Calculated properties

Within r²SCAN+rVV10, the (11-20) surface of wurtzite InP (P63mc) (ending in InP over InP, from the bulk band edges) is found to have an electron affinity χ of 4.2 eV. In experiments on InP (F-43m), the electron affinity is 4.35 eV.

Within r²SCAN+rVV10, a (1 1 0)-oriented ordered Mg0.5Cd0.5Te surface (Pmc2_1) (MgCdTe2-terminated, with MgCdTe2 beneath, from the bulk band edges) is found to have an electron affinity χ of 3.8 eV.

a (0 1 0)-oriented Ba2NbWN5 surface (Cmc2_1) (terminated by half a layer of N, with N and W beneath, from the bulk band edges) was studied in HSE, where its electron affinity χ equals 3.0 eV.

a (1 0 0)-oriented Sc2WO6 surface (P4_2/mnm) (O-terminated, with 2 O beneath, from the bulk band edges) was studied in HSE, where its electron affinity χ equals 4.7 eV.

Within r²SCAN+U, a (01-12)-oriented FeIn(BO3)2 surface (R-3) (terminated by half a layer of O, with half a layer of B2O2, half a layer of O and FeIn beneath, from the bulk band edges) is found to have an electron affinity χ of 5.3 eV.

a (0 1 0)-oriented LiCaGaN2 surface (P2_1/c) (LiN-terminated, with CaGaN beneath, from the bulk band edges) was studied in r²SCAN, where its electron affinity χ equals 0.6 eV.

Within r²SCAN+U, a (1 1 0)-oriented Ba2CoUO6 surface (Fm-3m) (terminated by half a layer of O, with Ba2CoUO2 beneath, from the bulk band edges) is found to have an electron affinity χ of 3.8 eV.

Within HSE, a (0 1 0)-oriented Rb2SiAs2 surface (Ibam) (Rb-terminated, with As beneath, from the bulk band edges) is found to have an electron affinity χ of 0.9 eV.